DFT results

YPt2Cu [I4/mmm] was studied in HSE03, where its calculated band gap equals 0.00 eV.
Within HSE, a (100)-oriented surface of BaCaZn [I4mm, No. 107] (13.5 Å thick film) (remark: doubtful: it includes the strain energy of another functional's geometry) is found to have a surface energy of 0.55 J/m².
Within optB86b-vdW, P substituting for Si (site 6 of 6) in SnGe3Si6 [R3m] (1 in 42) (remark: doubtful: it includes the strain energy of another functional's geometry) is found to have a substitution energy of 0.44 eV.
Within r²SCAN+rVV10, Cl incorporated on the C sublattice in CNi3 [R-3c, No. 167] (12.5% Cl-doped) is found to have a density of states within about 0.4 eV of the Fermi level of 0.586 states/eV per atom.
A (100)-oriented surface of CuGe2MnSr [I-4m2, No. 119] (8.4 Å thick film) was studied in HISS (remark: doubtful: it includes the strain energy of another functional's geometry), where its surface energy equals 1.16 J/m².
AlB2GaP4 [Cm, No. 8] was studied in HSE, where its calculated widest gap near the Fermi level equals 1.350 eV and its calculated gap between filled and empty levels equals 1.350 eV.
N incorporated on the O sublattice (site 2 of 2) in a sheet of Cl2Co2O3Te (substituted fraction x = 1/12) was studied in GGA-PBEsol, where its lattice constant a equals 4.904 Å, its lattice constant b equals 6.372 Å, its height between the outermost atoms equals 8.281 Å, its mean distance from the doped site to its 3 nearest neighbours equals 1.867 Å and its change in area per atom equals -0.879 %.
Within r²SCAN, Cu2AlFeS4 [I-4] is found to have a density of 3.820 g/cm³, a mean distance to the nearest neighbour of 2.273 Å, a lattice constant a of 5.284 Å, a lattice constant c of 10.53 Å, a mean distance from Al to its 4 nearest neighbours of 2.260 Å and a mean distance from Fe to its 4 nearest neighbours of 2.289 Å.